Calculated properties

crystal	symmetry	case	method	remark	result
In4AlP2Sb3	C2	+3.6% shear strain between [001] and [010]	PET-OMAD-S (machine-learned potential)	-	strain energy per atom 3.773 meV per atom; shear stress 1.135 GPa
Mg14Si5O24	Pbam	+1% biaxial strain in the (001) plane	r²SCAN	-	strain energy per atom 2.093 meV per atom; average in-plane stress (tensile positive) 3.392 GPa
GaBiS	C2/m	+0.5% biaxial strain in the (100) plane	r2SCAN+D3(BJ)	-	strain energy per atom 0.189 meV per atom; average in-plane stress (tensile positive) 0.300 GPa
Cu8Ga	I4/mmm	+1% uniaxial strain along [001]	PET-OMat-S (machine-learned potential)	-	strain energy per atom 0.268 meV per atom; tension-positive uniaxial stress 0.713 GPa
ScAgSe2	P-3m1	+2.25% biaxial strain in the (10-10) plane, other dimensions held	PET-OMat-S (machine-learned potential)	-	strain energy per atom 8.968 meV per atom; average in-plane stress (tensile positive) 2.745 GPa
delafossite CuInO2	R-3m	-0.5% uniaxial strain along [1-100]	PBEsol	-	strain energy per atom 0.182 meV per atom; tension-positive uniaxial stress -0.636 GPa
Zn2Ge2PAs3	P1	+2% uniaxial strain along [100]	CHGNet 0.3.0 (machine-learned potential)	-	strain energy per atom 0.745 meV per atom; tension-positive uniaxial stress 0.487 GPa
Zr3Co3Zn2Hg	Amm2	-3% biaxial strain in the (001) plane	SevenNet-l3i5 (machine-learned potential)	-	strain energy per atom 10.12 meV per atom; average in-plane stress (tensile positive) -3.621 GPa
Na2ScBiSe2S2	P2/m	+1.5% biaxial strain in the (001) plane	SevenNet-0+D3(BJ) (machine-learned potential)	-	strain energy per atom 2.690 meV per atom; average in-plane stress (tensile positive) 1.238 GPa
ScTiPd6	P4/mmm	+1% biaxial strain in the (001) plane	PBEsol	-	strain energy per atom 1.700 meV per atom; average in-plane stress (tensile positive) 1.971 GPa
MgCdZn4O6	P3	+1.5% biaxial strain in the (0001) plane	MACE-MPA-0 (machine-learned potential)	-	strain energy per atom 3.079 meV per atom; average in-plane stress (tensile positive) 2.491 GPa
PtRhNiAl3	P4mm	-1.2% uniaxial strain along [110]	SevenNet-l3i5 (machine-learned potential)	-	strain energy per atom 0.439 meV per atom; tension-positive uniaxial stress -0.855 GPa
Zr2MoGe2	P4/mbm	+3% biaxial strain in the (100) plane, other dimensions held	MACE-MPA-0 (machine-learned potential)	-	strain energy per atom 21.68 meV per atom; average in-plane stress (tensile positive) 6.874 GPa
CoPt3Ni4	Imm2	-1% biaxial strain in the (100) plane	EAM (force field)	-	strain energy per atom 1.172 meV per atom; average in-plane stress (tensile positive) -1.591 GPa
CaPS3	R-3	+3% uniaxial strain along [1-100]	r2SCAN+D3(BJ)	-	strain energy per atom 3.920 meV per atom; tension-positive uniaxial stress 1.837 GPa
RhCu2Al4	Cmmm	-1% biaxial strain in the (001) plane	r²SCAN	doubtful	strain energy per atom 2.685 meV per atom